Calculated properties

hybrid DFT (HSE06) predicts that Zr on C's site in C in Fd-3m (in its lowest form at each charge) has a minimum principal component of the elastic dipole tensor, charge state -1, Fermi level at the valence band maximum (positive for expansion) of 44.5 eV, a P2 (principal elastic dipole components ordered P1 ≤ P2 ≤ P3, positive = expansive), q = -1, EF = E_VBM of 44.5 eV and a highest principal component of the elastic dipole tensor, P_max (charge state -1, Fermi level at the valence band maximum, positive for expansion of the host) of 54.8 eV.
DFT (r2SCAN) gives a germanium–vacancy defect pair (GeSi–VC) in 4H-SiC (in its lowest form at each charge) (remark: not checked against measurements) a minimum principal component of the elastic dipole tensor, charge state +1, Fermi level at the valence band maximum (positive for expansion) of -3.4 eV, a P2 (principal elastic dipole components ordered P1 ≤ P2 ≤ P3, positive = expansive), q = +1, EF = E_VBM of -0.2 eV and a highest principal component of the elastic dipole tensor, P_max (charge state +1, Fermi level at the valence band maximum, positive for expansion of the host) of 9.6 eV.
DFT (r2SCAN) predicts that an aluminum–fluorine defect pair (AlZr–FO) in ordered Hf₀.₅Zr₀.₅O₂ in Pc (an ordered alloy, in its lowest form at each charge) (remark: not checked against measurements) has a minimum principal component of the elastic dipole tensor, charge state -2, Fermi level at the valence band maximum (positive for expansion) of -2.7 eV, a P2 (principal elastic dipole components ordered P1 ≤ P2 ≤ P3, positive = expansive), q = -2, EF = E_VBM of 3.4 eV and a highest principal component of the elastic dipole tensor, P_max (charge state -2, Fermi level at the valence band maximum, positive for expansion of the host) of 9.3 eV.
DFT (PBEsol) gives a silicon interstitial defect (Siᵢ) in rhombohedral perovskite LaAlO₃ (in the lowest form on its migration path) (remark: rough, as the host's stress is far from linear; depends on the cell's size; a rival form or path lies close; not checked against measurements) a lowest eigenvalue of the elastic dipole tensor in charge state 0 (positive for lattice expansion) of 19.1 eV, a P2 (q = 0), elastic dipole tensor eigenvalue with P1 ≤ P2 ≤ P3 (positive for expansion) of 26.3 eV and a maximum eigenvalue of the elastic dipole tensor Pij for q = 0 (positive = expansive) of 33.9 eV.
DD-r2SCAN predicts that a magnesium–oxygen defect pair (MgGa–OAs) in GaAs (in its lowest form at each charge) has a minimum principal component of the elastic dipole tensor, charge state -1, Fermi level at the valence band maximum (positive for expansion) of -10.0 eV, a P2 (principal elastic dipole components ordered P1 ≤ P2 ≤ P3, positive = expansive), q = -1, EF = E_VBM of -9.0 eV and a highest principal component of the elastic dipole tensor, P_max (charge state -1, Fermi level at the valence band maximum, positive for expansion of the host) of 1.5 eV.
hybrid DFT (HSE06) predicts that a hafnium interstitial defect (Hfᵢ) in baddeleyite (ZrO₂) (in the lowest form on its migration path) (remark: a rival form or path lies close; not checked against measurements) has a minimum principal component of the elastic dipole tensor, charge state +2, Fermi level at the valence band maximum (positive for expansion) of 10.1 eV, a P2 (principal elastic dipole components ordered P1 ≤ P2 ≤ P3, positive = expansive), q = +2, EF = E_VBM of 23.5 eV and a highest principal component of the elastic dipole tensor, P_max (charge state +2, Fermi level at the valence band maximum, positive for expansion of the host) of 25.5 eV.
DFT (PBEsol) predicts that a helium interstitial defect (Heᵢ) in rutile GeO₂ (in the lowest form on its migration path) (remark: not checked against measurements) has a lowest eigenvalue of the elastic dipole tensor in charge state 0 (positive for lattice expansion) of 2.0 eV, a P2 (q = 0), elastic dipole tensor eigenvalue with P1 ≤ P2 ≤ P3 (positive for expansion) of 2.0 eV and a maximum eigenvalue of the elastic dipole tensor Pij for q = 0 (positive = expansive) of 10.0 eV.
DD-r2SCAN predicts that a sulfur–oxygen defect pair (S_{Si}–Oᵢ) in Si (in its lowest form at each charge) has a lowest eigenvalue of the elastic dipole tensor in charge state 0 (positive for lattice expansion) of -7.4 eV, a P2 (q = 0), elastic dipole tensor eigenvalue with P1 ≤ P2 ≤ P3 (positive for expansion) of 2.1 eV and a maximum eigenvalue of the elastic dipole tensor Pij for q = 0 (positive = expansive) of 13.3 eV.
HSEsol gives a magnesium–magnesium defect pair (MgAl–MgAl) in corundum (Al₂O₃) (in its lowest form at each charge) (remark: the supercell may bias an open shell's anisotropy; not checked against measurements) a lowest eigenvalue of the elastic dipole tensor in charge state 0 (positive for lattice expansion) of 9.9 eV, a P2 (q = 0), elastic dipole tensor eigenvalue with P1 ≤ P2 ≤ P3 (positive for expansion) of 18.2 eV and a maximum eigenvalue of the elastic dipole tensor Pij for q = 0 (positive = expansive) of 20.8 eV.
DFT (r2SCAN) gives Sc on Hf's site next to Sc on Hf's site in monoclinic HfO2 in P21/c (in its lowest form at each charge) (remark: not checked against measurements) a lowest eigenvalue of the elastic dipole tensor in charge state 0 (positive for lattice expansion) of -3.8 eV, a P2 (q = 0), elastic dipole tensor eigenvalue with P1 ≤ P2 ≤ P3 (positive for expansion) of 0.4 eV and a maximum eigenvalue of the elastic dipole tensor Pij for q = 0 (positive = expansive) of 5.4 eV.